Calculated properties

zinc-blende AlSb, interstitial oxygen atom (O_i), charge state q = 0
functional: DFT (PBEsol)
remark: from a small supercell, whose images affect the defect strongly
nearest-neighbor O–Al distance: 1.71 Å
nearest-neighbor O–Sb distance: 1.96 Å
d(O–Sb) for the 2nd closest Sb atom: 3.16 Å
interatomic distance r(O–Al) to the 2nd through 3rd closest Al atoms: 3.35 Å